DFT results

At the r2SCAN on HSE06 geometries level, the vacancy–Si complex (VN–SiB) in h-boron nitride (at the measured lattice, charge +1, spin 1/2, about C2 symmetry, nucleus: B with 3 N at 1.44 to 1.47 Å, 2.45 Å from the atom with the most spin, mean of 2 alike) (remark: in a test radical the isotropic part was over 25% off the all-electron value) shows an isotropic ¹¹B hyperfine coupling constant of 6.50 MHz and a dipolar hyperfine coupling T of ¹¹B (A∥ = a_iso + 2T) of 0.99 MHz.